DFT results

Task: estimate the r2SCAN meta-GGA result for BaAg₂S₂ (P3̄m1, #164).
Answer: bulk elastic modulus 56 GPa

Q: What does SOGGA give for CaSn2As (P4/mmm)?
A: The calculated bandgap energy is 0.0 eV.

Task: estimate the DFT (PBEsol) result for PbGaAlSe4 (P4/nbm).
Answer: calculated lowest direct band-gap energy E_dir 1.311 eV

Q: What does HSE06 hybrid DFT give for Ga2Se2Te (I41md)?
A: The calculated lowest direct band-gap energy E_dir is 2.696 eV.